Calculated properties

formula & space group & system & theory & calculated band gap [eV] \\
\hline
rhombohedral double perovskite Ba$_2$BiSbO$_6$ & - & (0001) biaxial strain, ε$_∥$ = +1%, ε$_⊥$ = 0 & r²SCAN & 2.27 \\
triclinic Cu$_2$Ga$_4$S$_6$IBr & P1 & at p = 1.5 GPa & LDA & 1.08 \\